Calculated properties

rVV10 run on BrHHg (space group No. 1), cell parameters taken from HgHI finished: ⟨d_NN⟩ = 2.100 Å, average Br-site bond length (9 nearest neighbors) = 3.416 Å
r2SCAN meta-GGA run on Al2In3P2Sb3 (space group No. 160), +3% [1-100] uniaxial strain, lateral dimensions fixed finished: ⟨d_NN⟩ = 2.623 Å, shortest In nearest-neighbour distance = 2.574 Å, longest center-to-vertex distance in the In coordination polyhedron = 2.824 Å
HSE06 hybrid DFT run on Mg3S5Se2Zn4 (space group No. 160), strained +2.4% in shear between [0001] and [11-20] finished: ⟨d_NN⟩ = 2.399 Å, shortest Mg nearest-neighbour distance = 2.427 Å, longest center-to-vertex distance in the Mg coordination polyhedron = 2.570 Å
r2SCAN meta-GGA run on Ti2PtLiIn2 (space group P-6m2), on the lattice of Ti2PtPdIn2 finished: ⟨d_NN⟩ = 2.703 Å, average Li-site bond length (11 nearest neighbors) = 2.886 Å